Simulation summary

Li2EuGeS4 (space group No. 121) by PBE => formation energy -1.24 eV/atom
MoN (space group No. 187), without spin polarization by r2SCAN => formation energy -0.46 eV/atom [experiment: MoN (phase not stated): formation enthalpy -70 kJ/mol]
Cs3CoO3(O2) (space group No. 12) by r2SCAN+U => formation energy -1.23 eV/atom
Ba2Fe5O8(BO3) (space group No. 143) by r2SCAN => formation energy -2.18 eV/atom
La2CrMoO6 (space group No. 148) by r2SCAN => formation energy -2.98 eV/atom
FeS (space group No. 150) by HSE06 => formation energy -0.78 eV/atom [experiment: FeS (troilite, P-62c): formation enthalpy -101 kJ/mol (298 K)]
BaCu6O8 (space group Cmmm) by r2SCAN => formation energy -1.02 eV/atom
Na3BiO3 (space group No. 217) by r2SCAN => formation energy -1.56 eV/atom